DFT results

Compound & Space group & Case & Theory & Remark & Result \\
\hline
beta-Ga$_2$O$_3$ & C2/m, #12 & Rh on the Ga site (RhGa), charge 0, on the Ga site with 6 O at 1.94 to 2.07 Å, atom: O with 3 Ga at 1.87 to 2.08 Å and 1 Rh at 2.02 Å, 2.0 Å from the defect & PBEsol ΔSCF on r2SCAN geometries & such values missed their lab check & O 1s core-level shift relative to the same site in the perfect crystal 0.17 eV; O 1s BE shift referenced to the mean over O sites in the pristine host 0.28 eV \\
amorphous SiN:H network in which H makes up 20% of the atoms (Si$_{44}$N$_{62}$H$_{26}$ cell) & - & one H2O molecule, single-cell bottleneck, center-to-nearest-atom distance 0.76 Å in the pristine glass, closest gas–glass approach 1.76 Å between H and H & r2SCAN+rVV10 & not checked against measurements; the glass is a bond-switching model; for the intact gas, which may also react with the glass; the gas reacts beyond the saddle & activation energy for permeation, from the gas phase to the top of the easiest path through the glass 2.64 eV; diffusion barrier (highest point on the lowest-barrier path through the glass, relative to the lowest-energy site) 3.54 eV; ZPE correction to the activation energy of permeation 0.13 eV \\
clean Ru(0001) & - & reaction Ru(cymene)(chd) → Ru(cymene)* + chd* (Ru(cymene)(chd) = (1,3-cyclohexadiene)(p-cymene)ruthenium) at a full inhibitor layer of acetic acid (bound by AcOH → C2H3O2* + ½ H2; 7.6 per nm²), less one molecule per cell,, cell footprint 1.57 nm², gas pressure set to 10 Pa & transition-state theory on r2SCAN+rVV10 & not checked against measurements; a surface atom is drawn up, over an unknown barrier; from a constrained structure, not a true saddle; its electronic state is in doubt; with estimated vibrations & lg(A/s⁻¹) for the forward reaction of the adsorbed reactant, T = 250 °C 12.3; log10 k$_{fwd}$ (k$_{fwd}$ in s⁻¹, adsorbed reactant) at 250 °C -55.7 \\
monoclinic HfO$_2$ & - & N on the O site (NO), on O bonded to 3 Hf at 2.08 Å on average, magnetization 1 μB per cell at charge +2 and 0 μB per cell at charge +1, not the lowest-energy form at charge +1 & r2SCAN meta-GGA & it has rearranged away from the named sites; one charge is never the lowest (negative U); from an extrapolated curve; such barriers missed their lab check, and real ones can be far lower & non-radiative electron-capture barrier by Marcus theory, starting from charge state +2 0.63 eV \\